Computed values

ZnZr2Sc3 (P4/mmm) by r2SCAN meta-GGA -> electrons per atom (filled shells, Sc 3d) 1.9, band centre from the Fermi level (filled shells, Sc 3d) -1.16 eV, electrons per atom (filled shells, Zr 4d) 3.3, band centre from the Fermi level (filled shells, Zr 4d) -1.10 eV, electrons per atom (filled shells, Zn 3d) 9.9, band centre from the Fermi level (filled shells, Zn 3d) -7.22 eV
PuNp2S6 (Immm) by r2SCAN meta-GGA -> mean electron mass 5.40 electron masses